{"compound": "underdense amorphous InGaZnO4 of density 4.75 g/cm³", "system": "Ga atom (bonded to 4 O; 3.32 Å from the defect) at an O vacancy holding two H (charge +2; as one H on metal and a hydroxyl; the missing O was bonded to 1 Ga and 2 Zn; nearest metals Ga at 1.8 Å, Zn at 2.5 Å, Zn at 2.8 Å, In at 3.1 Å and Ga at 3.7 Å)", "method": "HSE06 on r2SCAN geometries", "remark": "such values missed their lab check; a learned potential made the glass", "NQCC C_Q for Ga-71 [MHz]": 21.2}